Computed values

La2YC3O9F3 (Amm2) / GGA-PBEsol (remark: doubtful) / harmonic mean of the directional hole effective masses: 2.385 mₑ
ZrTiTe4Br4 (C2) / r2SCAN+D3(BJ) (remark: doubtful) / harmonic mean of the directional hole effective masses: 0.991 mₑ
TiSi4C5 (P3m1) / PBEsol+SOC / harmonic mean of the directional hole effective masses: 0.743 mₑ
Cd2Si2As3N (C2) / HISS / harmonic mean of the directional hole effective masses: 0.577 mₑ
Rb2TaNbO6 (R3m) / LDA (remark: doubtful) / harmonic mean of the directional hole effective masses: 1.403 mₑ
GaAl4P2As3 (Imm2) / r2SCAN+rVV10 / harmonic mean of the directional hole effective masses: 0.301 mₑ
ScAlBi2O6 (Cm) / LDA / harmonic mean of the directional hole effective masses: 1.571 mₑ
CaMg5Se6 (C2/m) / TASK / harmonic mean of the directional hole effective masses: 0.480 mₑ
SnSiO4 (P2/c) / WC (remark: doubtful) / harmonic mean of the directional hole effective masses: 1.983 mₑ
Rb2KInI3Br (Pm) / GGA-PBEsol (remark: doubtful) / harmonic mean of the directional hole effective masses: 1.340 mₑ
Sc2YN3 (Pmmn) / r²SCAN / harmonic mean of the directional hole effective masses: 0.359 mₑ / shear modulus (VRH average): 147.8 GPa / E_Hill: 353.6 GPa / νH: 0.197 / polycrystalline longitudinal elastic wave velocity vl: 8.963 km/s
Ba3Sc2O6 (I4/mmm) / r²SCAN / harmonic mean of the directional hole effective masses: 1.419 mₑ